First-principles data

RhIn2 (space group Fm-3m)
functional: r2SCAN meta-GGA
mass density: 8.710 g/cc
mean NN distance: 2.741 Å
lattice parameter along the a axis: 6.330 Å
⟨dNN⟩ (In site, 4-fold coordination): 2.741 Å

monoclinic NbZr5N5 (space group C2/m)
functional: r2SCAN meta-GGA
mass density: 7.252 g/cc
mean NN distance: 2.235 Å
lattice parameter along the a axis: 10.17 Å
b-axis lattice constant: 4.587 Å
c-axis lattice parameter: 6.424 Å
lattice parameter β (conventional cell): 108.9 °